First-principles data

Task: estimate the GGA-PBE result for CdMnO₂ (R3̄m, no. 166) ((0001) plane strained biaxially by +1.2%).
Answer: net magnetization 1.24 Bohr magnetons per atom

Q: What does GGA-PBEsol give for LiFeO2 (C2/m)?
A: The net magnetization is 0.00 Bohr magnetons per atom.

Task: estimate the LDA result for V₂SbTe₂ (P6₃/mmc, no. 194).
Answer: net magnetization 0.46 Bohr magnetons per atom

Task: estimate the PW91 result for EuPd₂Ge₂ (P4/nmm, no. 129) ((110) plane strained biaxially by +1.5%).
Answer: net magnetization 1.38 Bohr magnetons per atom